First-principles data

- Ag at the Cu Σ3 (112)[1-10] symmetric tilt GB (fcc), one solute atom per 0.63 nm²: DFT-PBEsol (remark: the same calculation in r2SCAN missed its lab check) energy change on moving the solute from a substitutional site in bulk Cu to the most stable segregation site -0.24 eV